Simulation summary

- chalcopyrite GaAlAs2: r2SCAN+rVV10 bulk modulus 76 GPa
- B1 TbTe(100) on top of MgCu2-type YNi2(111): r2SCAN+rVV10 ideal work of separation (W_sep) 1.75 J m-2, closest atomic contact across the interface 2.52 Å, contact potential Vc -0.191 eV
- tetragonal Ni3P(110) on top of monoclinic Cu2SnS3(010): r2SCAN+rVV10 (remark: this method failed a lab check: work of separation) ideal work of separation (W_sep) 1.50 J m-2
- rhombohedral Bi2Se3(0001) on top of rhombohedral GeTe(11-20): r2SCAN+rVV10 ideal work of separation (W_sep) 0.265 J m-2, closest atomic contact across the interface 3.26 Å, interface dipole barrier 0.185 eV
- Ni(001) on HfO2(111) (baddeleyite structure): r2SCAN+rVV10 separation between the metal and substrate slabs 1.71 Å
- orthorhombic Cu2ZnSiS4(010) with a tetragonal BaTe2(100) overlayer: r2SCAN+rVV10 with HSE06 band edges valence-band edge of BaTe2 above that of Cu2ZnSiS4 1.38 eV, conduction-band edge of BaTe2 above that of Cu2ZnSiS4 -0.236 eV
- amorphous Ge0.5Nb0.5O1.37N0.59 on top of 4H-SiC: dielectric-dependent PBE0 (remark: a learned potential made the glass) theoretical insulator band gap 3.86 eV
- tetragonal Sn(100) on top of cubic ZrRu(110): r2SCAN+rVV10 ideal work of separation (W_sep) 2.48 J m-2, closest atomic contact across the interface 2.61 Å, contact potential Vc -0.153 eV